Simulation summary

[rev-vdW-DF2] NbWS₂Te₂ in P-6m2, rhenium-for-tungsten substitution (Re_W), 1/4 substitution: density of states within about 0.4 eV of the Fermi level = 0.637 states/eV per atom
[PBEsol] Hf₃NbN₄ in Pm-3m, sulfur-for-nitrogen substitution (S_N) (next to 6 Hf), 1/16 substitution: density of states within about 0.4 eV of the Fermi level = 0.383 states/eV per atom
[PBE+D3(BJ)] NbMoSSe3 in P3m1, neutral Se vacancy (site 1 of 3), 24-atom cell: density of states within about 0.4 eV of the Fermi level = 0.290 states/eV per atom
[PBE] MnFeNi in P3m1: density of states within about 0.4 eV of the Fermi level = 1.458 states/eV per atom
[r2SCAN] HfTiC in Cmmm: density of states within about 0.4 eV of the Fermi level = 0.534 states/eV per atom
[PBEsol] TaNbCN in Pmm2, neutral nitrogen-site vacancy (V_N), 32-atom host supercell: density of states within about 0.4 eV of the Fermi level = 0.489 states/eV per atom
[PBE] WGeSi in Cmcm: density of states within about 0.4 eV of the Fermi level = 0.201 states/eV per atom
[PBE] InAlPSb in P3m1: density of states within about 0.4 eV of the Fermi level = 0.118 states/eV per atom
[LDA] CuPt-ordered GaAs₀.₅Sb₀.₅ (remark: doubtful): density of states within about 0.4 eV of the Fermi level = 0.062 states/eV per atom
[PBEsol] NbIn₃N₄ in Pm-3m, neutral nitrogen-site vacancy (V_N) (next to 6 In), 32-atom host supercell: density of states within about 0.4 eV of the Fermi level = 0.184 states/eV per atom
[optB86b-vdW] sudburyite (palladium monoantimonide) in P6₃/mmc: density of states within about 0.4 eV of the Fermi level = 0.466 states/eV per atom
[PBEsol] Si₆CGe₅ in P3m1, arsenic-for-germanium substitution (As_Ge) (site 1 of 5), 1/15 substitution: density of states within about 0.4 eV of the Fermi level = 0.118 states/eV per atom
[PBE] NbO2, sheet, under +1% of biaxial strain in its plane (remark: doubtful): density of states within about 0.4 eV of the Fermi level = 0.596 states/eV per atom
[BLYP] TiHfCN in R3m, neutral hafnium-site vacancy (V_Hf), 28-atom host supercell: density of states within about 0.4 eV of the Fermi level = 0.218 states/eV per atom
[rev-vdW-DF2] TaWS3Te in P3m1, neutral S-on-Te antisite, 24-atom cell (remark: doubtful): density of states within about 0.4 eV of the Fermi level = 0.375 states/eV per atom
[PBE+D3(BJ)] Hf₄S₂Se₃Te₃ in P3m1: density of states within about 0.4 eV of the Fermi level = 0.200 states/eV per atom
[TPSS] RuCuAl₄ in P4/mmm: density of states within about 0.4 eV of the Fermi level = 0.367 states/eV per atom
[PBE] PtCu₄Al₂ in R3m, cadmium-for-copper substitution (Cd_Cu) (next to 3 Al, 6 Cu and 3 Pt), doped with 6.25% cadmium: density of states within about 0.4 eV of the Fermi level = 0.335 states/eV per atom
[r2SCAN+SOC] TaW₂Si₆ in C2/m, neutral tungsten-site vacancy (V_W), 27-atom host supercell: density of states within about 0.4 eV of the Fermi level = 0.245 states/eV per atom
[PBEsol] Hf₃TaNb₂N₆ in P3m1, sulfur-for-nitrogen substitution (S_N) (site 1 of 6), doped with 16.7% sulfur: density of states within about 0.4 eV of the Fermi level = 0.332 states/eV per atom
[LDA] CoNiAl2 in P2/m: density of states within about 0.4 eV of the Fermi level = 0.814 states/eV per atom, spin polarisation near the Fermi level = -17.98 %, largest spin moment on one atom = 0.378 μB
[PBE] ordered TaSi₀.₅Ge₀.₅ in Imm2: density of states within about 0.4 eV of the Fermi level = 0.423 states/eV per atom
[rSCAN] CsCl-type cobalt monosilicide in Pm-3m: density of states within about 0.4 eV of the Fermi level = 0.317 states/eV per atom, spin polarisation near the Fermi level = -35.25 %, largest spin moment on one atom = 0.969 μB
[r2SCAN] Si₄Ge₃C in P3m1: density of states within about 0.4 eV of the Fermi level = 0.081 states/eV per atom, energy of mixing from SiC and SiGe in the P63mc structure = 351.8 meV/atom
[PBE] AuAg in R-3m, cadmium-for-gold substitution (Cd_Au), doped with 25% cadmium: density of states within about 0.4 eV of the Fermi level = 0.295 states/eV per atom
[LAK] SrAl₄ in I4/mmm, barium-for-strontium substitution (Ba_Sr), 1/5 substitution: density of states within about 0.4 eV of the Fermi level = 0.237 states/eV per atom
[r2SCAN] ordered Zr₀.₅Ti₀.₅Si₂ in Amm2: density of states within about 0.4 eV of the Fermi level = 0.250 states/eV per atom
[r2SCAN] NbMo2CN2 in P3m1, P substituting for C, 1 in 4: density of states within about 0.4 eV of the Fermi level = 0.335 states/eV per atom
[SCAN] MnCo in P4/mmm: density of states within about 0.4 eV of the Fermi level = 1.105 states/eV per atom, spin polarisation near the Fermi level = 10.39 %, largest spin moment on one atom = 1.243 μB
[PBE] ordered Ta₀.₂Nb₀.₈N in Amm2, fluorine-for-nitrogen substitution (F_N) (site 3 of 5), doped with 10% fluorine: density of states within about 0.4 eV of the Fermi level = 0.197 states/eV per atom
[PBE] TaC in P63mc, neutral C interstitial, 32-atom cell: density of states within about 0.4 eV of the Fermi level = 0.341 states/eV per atom
[PBE] Mg₆AlSn in P-6m2, cadmium-for-magnesium substitution (Cd_Mg) (site 2 of 2), 1/18 substitution: density of states within about 0.4 eV of the Fermi level = 0.432 states/eV per atom